Calculations on Ti5Co4Nb (No. 123) with PBEsol+DMFT yield a long-time d-shell moment in the paramagnet (maximum over sites) of 0.502 μ_B, a maximum equal-time d-shell moment of 1.761 μ_B and a quasiparticle mass renormalisation of 1.588.

With PBEsol+DMFT, we obtain for PbRuBa2S6 (No. 123) (at p = 2 GPa) a long-time d-shell moment in the paramagnet (maximum over sites) of 1.749 μ_B and a maximum equal-time d-shell moment of 2.193 μ_B.

With PBEsol+DMFT, we obtain for FeTa3 (No. 223) a long-time d-shell moment in the paramagnet (maximum over sites) of 0.280 μ_B, a maximum equal-time d-shell moment of 1.889 μ_B and a quasiparticle mass renormalisation of 1.200.

Calculations on Ga2Pt4TiMg (No. 38) (lattice fixed to that of MgScPt4Ga2) with PBEsol+DMFT yield a long-time d-shell moment in the paramagnet (maximum over sites) of 0.111 μ_B, a maximum equal-time d-shell moment of 1.537 μ_B and a quasiparticle mass renormalisation of 1.069.

Calculations on Pd3Si (No. 221) with PBEsol+DMFT yield a long-time d-shell moment in the paramagnet (maximum over sites) of 0.022 μ_B, a maximum equal-time d-shell moment of 0.723 μ_B and a quasiparticle mass renormalisation of 1.059.

Calculations on karrooite (MgTi2O5) (Cmcm) (+1.6% biaxial strain in the (010) plane) with PBEsol+DMFT yield a long-time d-shell moment in the paramagnet (maximum over sites) of 0.038 μ_B and a maximum equal-time d-shell moment of 1.163 μ_B.

Calculations on Ni2Co3Mn3 (No. 71) (ε_biax = +3% in the (100) plane) with PBEsol+DMFT yield a long-time d-shell moment in the paramagnet (maximum over sites) of 3.228 μ_B and a maximum equal-time d-shell moment of 3.461 μ_B.

With PBEsol+DMFT, we obtain for ReWMoNbSe8 (No. 25) a long-time d-shell moment in the paramagnet (maximum over sites) of 0.139 μ_B, a maximum equal-time d-shell moment of 1.765 μ_B and a quasiparticle mass renormalisation of 1.045.

With PBEsol+DMFT, we obtain for RhSr2CdO5 (No. 71) a long-time d-shell moment in the paramagnet (maximum over sites) of 0.271 μ_B, a maximum equal-time d-shell moment of 1.358 μ_B and a quasiparticle mass renormalisation of 1.304.

Calculations on NiK2H4 (No. 139) with PBEsol+DMFT yield a long-time d-shell moment in the paramagnet (maximum over sites) of 0.034 μ_B, a maximum equal-time d-shell moment of 0.967 μ_B and a quasiparticle mass renormalisation of 1.228.

Calculations on Fe3Ir2Pt4Ni3 (P2/m) with PBEsol+DMFT yield a long-time d-shell moment in the paramagnet (maximum over sites) of 2.578 μ_B and a maximum equal-time d-shell moment of 2.814 μ_B.

Calculations on Cu4Co (No. 84) with PBEsol+DMFT yield a long-time d-shell moment in the paramagnet (maximum over sites) of 0.992 μ_B, a maximum equal-time d-shell moment of 1.601 μ_B and a quasiparticle mass renormalisation of 2.473.